{"compound": "trigonal CsTlRe2O8", "space_group": "No. 164", "method": "r2SCAN+rVV10", "effective mass of electrons in the (001) plane [m0]": 2.6, "me* along c [m0]": 2.5}
{"compound": "hexagonal CeOBr2", "space_group": "No. 194", "method": "r2SCAN+rVV10", "average partial charge on cerium by Bader partitioning [e]": 2.22, "average partial charge on oxygen by Bader partitioning [e]": -1.14, "average partial charge on bromine by Bader partitioning [e]": -0.54}